Task: estimate the LAK on r2SCAN geometries result for an O atom (neighbours Zn at 1.98 Å (which has 3 O), Zn at 2.04 Å (4 O), In at 2.13 Å (6 O), In at 2.14 Å (5 O); 2.67 Å from the defect) at an O vacancy holding one H (charge +1; as H on metal; the missing O was bonded to 2 In, 1 Ga and 1 Zn; nearest metals Ga at 1.7 Å, Zn at 2.0 Å, In at 2.6 Å, In at 2.9 Å and Ga at 3.2 Å) in amorphous InGaZnO4 of low density (5.53 g/cm³) (remark: such values missed their lab check; a learned potential made the glass).
Answer: ¹⁷O quadrupole coupling constant (C_Q) -1.78 MHz and asymmetry parameter η of the electric field gradient tensor 0.43